DFT results

Calculations on the reaction Zn-O + NH3 → Zn-NH2 + H-O of one molecule with one Zn-O bond in amorphous-phase ZnSnO<sub>3</sub> (at one 2.01 Å bond picked for a low transition state, with the attacked Zn bonded to 4 O, and the leaving O to 2 Sn and 1 Zn at angles of 98° and 132° to the bond, with the molecule beside it, before it reacts) with r2SCAN+rVV10 (remark: a learned potential made the glass; other bonds change too) yield a distance of the departing oxygen atom from the attacked zinc atom of 3.50 Å, a Zn–N_mol distance at the attacked Zn of 1.97 Å, a distance between the N of the molecule and the transferred H of 1.03 Å and an interatomic distance between the departing O and the migrating H of 1.82 Å.